| Formula | System | Theory | Remark | Adsorbate binding energy Eb (more negative = stronger binding) [eV] |
|---|---|---|---|---|
| Mo(NtBu)2(NMe2)2 adsorbed on α-cristobalite SiO2(101) with 4.9 single silanols per nm² | adsorbed as the whole molecule, 0.61 per square nanometre | HSE06-D3//r2SCAN+rVV10 | the same calculation in r2SCAN+rVV10 missed its lab check | -1.25 |